Calculated properties

Crystal; Space group; Method; Result
NdRhSi; P4/nmm, tetragonal; r2SCAN meta-GGA; mean atomic volume 20.2 Å³ per atom
ThIrGe3; Cmmm, orthorhombic; r2SCAN+rVV10; E_f -0.64 eV atom⁻¹